Simulation summary

PBEsol on r2SCAN+rVV10 geometries run on tetragonal PbTiO₃(001) film (space group P4mm) between two short-circuited SrO-terminated SrRuO₃(001) electrodes, TiO₂-terminated film of 17 cation planes under -2% biaxial strain, cubic perovskite SrRuO₃ electrodes coherently strained to the film, sharp interfaces, monodomain (remark: the same calculation in r2SCAN+rVV10 missed its lab check; sensitive to spin; carriers spilled into the film in r2SCAN+rVV10, so barriers and fields reflect a pinned band edge, not the interface; includes any change in the interface's bonding) finished: change in the electron barrier on polarization switching (pointing away from the electrode minus toward it) = 1.91 eV
TASK on r2SCAN+rVV10 geometries run on short-circuited Ru(0001)/Hf₀.₅Zr₀.₅O₂(111)/Ru(0001) capacitor with a polar Pca2_1 film, 6 cation planes thick, ordered alloy, hcp Ru strained to fit the film, abrupt single-domain model, polarization counted from cubic fluorite, with Ta in place of all the outermost cations and 1/2 O added for each outermost cation at its top interface, at the bottom electrode (remark: the same calculation in r2SCAN+rVV10 missed its lab check; includes any change in the interface's bonding) finished: change in the electron barrier on polarization switching (pointing away from the electrode minus toward it) = -0.37 eV
PBEsol with a finer k-mesh on r2SCAN+rVV10 geometries run on short-circuited TiN(111)/AlN(0001)/TiN(111) capacitor with a wurtzite film and Ti-terminated electrodes, t_FE = 12 cation layers, TiN (rock salt) strained to the FE, abrupt interfaces, single domain (remark: the same calculation in r2SCAN+rVV10 missed its lab check; sensitive to spin; includes any change in the interface's bonding) finished: change in the electron barrier on polarization switching (pointing away from the electrode minus toward it) = -0.28 eV
r2SCAN+rVV10 run on short-circuited Mo(110)/Hf₀.₅Zr₀.₅O₂(001)/Mo(110) capacitor with a polar Pca2_1 film, 8 cation planes thick, ordered alloy, bcc Mo strained to fit the film, abrupt single-domain model, polarization counted from cubic fluorite, with 1 O added for each outermost cation at its top interface, at the bottom electrode (remark: this method missed its lab check; includes any change in the interface's bonding) finished: change in the electron barrier on polarization switching (pointing away from the electrode minus toward it) = 0.18 eV, change in the electron barrier on polarization switching (pointing away from the electrode minus toward it, scaled to a thick film) = 0.19 eV, effective screening length = 0.015 Å
RPBE on r2SCAN+rVV10 geometries run on a shorted capacitor of polar (Pca21) Hf0.5Zr0.5O2 (001) between W(110) electrodes, 8 cation planes thick, ordered alloy, bcc W strained to fit the film, abrupt single-domain model, polarization counted from cubic fluorite, with 1/2 O removed and 1/2 F added for each outermost cation at its top interface, at the bottom electrode (remark: the same calculation in r2SCAN+rVV10 missed its lab check; includes any change in the interface's bonding) finished: change in the electron barrier on polarization switching (pointing away from the electrode minus toward it) = -0.23 eV
r2SCAN+rVV10 run on ferroelectric t-PbTiO₃(001) (P4mm) between (001)-oriented platinum plates with no voltage across them, 17 cation planes thick, ending in PbO, fcc Pt strained to fit the film, abrupt single-domain model, with Ca in place of all the outermost cations at its top interface, at the top electrode (remark: this method missed its lab check; carriers spilled into the film in r2SCAN+rVV10, so barriers and fields reflect a pinned band edge, not the interface; includes any change in the interface's bonding) finished: change in the electron barrier on polarization switching (pointing away from the electrode minus toward it) = 1.96 eV, change in the electron barrier on polarization switching (pointing away from the electrode minus toward it, scaled to a thick film) = 2.62 eV, effective screening length = 0.126 Å
RPBE on r2SCAN+rVV10 geometries run on wurtzite ZnO(0001) capacitor with short-circuited Pd(111) electrodes, idealized single-domain stack with sharp interfaces, film of 8 cation planes, its in-plane lattice imposed on cubic close-packed Pd (remark: the same calculation in r2SCAN+rVV10 missed its lab check; sensitive to spin; a band edge is near the Fermi level in r2SCAN+rVV10, so carriers may spill into the film; includes any change in the interface's bonding) finished: change in the electron barrier on polarization switching (pointing away from the electrode minus toward it) = -0.14 eV